First-principles data

Formula & System & Method & Remark & Result \\
\hline
a free-standing (001) film of 6 cation layers cut from tetragonal (P42/nmc) HfO2 & indexed on a 3.6 × 3.6 × 5.2 Å cell, 1×2 cell, bare & one-shot HSE06 on r²SCAN+rVV10 orbitals and geometries & not checked against measurements; it may have no barrier to the lower form; only metastable; the k-mesh can miss a band edge & E$_{vac}$ − E$_{VBM}$ averaged over both surfaces 8.46 eV; mean of the top- and bottom-surface EAs 2.99 eV; theoretical E$_{g}$ (counting any surface states) 5.48 eV \\
isolated slab with 6 metal-atom layers built from bulk P21/c Hf$_{0.5}$Zr$_{0.5}$O$_{2}$ in the (001) orientation & Hf and Zr in alternate planes, with 1 × (O replaced by 2 Cl) on each face per 27 Å² cell & HSE06 on r²SCAN+rVV10 geometries & not checked against measurements; the k-mesh can miss a band edge & surface ionization potential on the side where the vacuum level lies higher 9.03 eV; ionization potential (IP) at the face with the lower vacuum level 8.59 eV; electron affinity referenced to the higher of the slab's two vacuum levels 4.19 eV; electron affinity χ at the face with the lower vacuum level 3.76 eV; theoretical E$_{g}$ (counting any surface states) 4.84 eV \\
free-standing ZrO$_{2}$ slab (parent phase: polar orthorhombic Pca21, orientation: (001), cation layers: 6) & polar axis c, with 2 × (O replaced by 2 F) on each face per 27 Å² cell, faces named by its polarization as cut & one-shot HSE06 on r²SCAN+rVV10 orbitals and geometries & not checked against measurements; the film left that phase as it relaxed, and what it became depends on the search; the k-mesh can miss a band edge & ionization potential (IP) on the positive-polarization side 8.64 eV; ionization potential (IP) of the negative polar face 8.64 eV; electron affinity of the positive polar surface 2.98 eV; electron affinity E$_{vac}$ − E$_{C}$ on the side with negative bound polarization charge 2.98 eV; theoretical E$_{g}$ (counting any surface states) 5.67 eV \\